DFT results

With r2SCAN+rVV10, we obtain for OsSn₃KF₃ [Pm3̄m] a density of 7.51 g/cm³ and a cohesive energy of 4.39 eV/atom.
Calculations on AgThNaAs₂ [P3m1] with DFT-r2SCAN yield a density of 6.79 g/cm³, an energy above competing phases of 44 meV/atom and a cohesive energy of 4.00 eV/atom.